## AlI₃* → AlI₂* + I*, Al/Ni-terminated NiAl(110), 3.0 Me-amd nm⁻² precoverage, 1.64 nm² cell, Me-amd: N,N'-dimethylacetamidinate
r2SCAN+rVV10//rev-vdW-DF2 results
remark: the same calculation in rev-vdW-DF2 missed its lab check on clean surfaces' barriers; a pose with a barely broken bond is lower; an adsorbed state may be short-lived; it may split as it lands; no saddle, as the path falls straight to the products; the top lies below the separated reactants or products
ΔE_max of the proposed path vs. adsorbed reactant: -0.20 eV

## CF₂(ads) → CF(ads) + F(ads) on the Mo(110) surface
optB88-vdW//rev-vdW-DF2 results
remark: the same calculation in rev-vdW-DF2 missed its lab check; no saddle, as the path falls straight to the products
ΔE_max of the proposed path vs. adsorbed reactant: 0.04 eV

## elementary step Al(C₂H₅)₃I* → Al(C₂H₅)₂I* + C₂H₅* on Al₃Sc(111) with mixed Al/Sc termination
optB88-vdW//rev-vdW-DF2 results
remark: the same calculation in rev-vdW-DF2 missed its lab check; the barrier may be far too high, as the top wasn't joined to the reactant; no saddle, as the path falls straight to the products
ΔE_max of the proposed path vs. adsorbed reactant: 0.55 eV

## reaction Rh(Me-amd)(CO)2* → Rh(CO)2* + Me-amd* on Rh(111) precovered with 5.1 C2H5 per nm², 1.57 nm² cell, Me-amd: N,N'-dimethylacetamidinate
rev-vdW-DF2 results
remark: this method missed its lab check on clean surfaces' barriers; a ligand is bound by another atom than usual; no saddle, and the path may rise further
ΔE_max of the proposed path vs. adsorbed reactant: 1.35 eV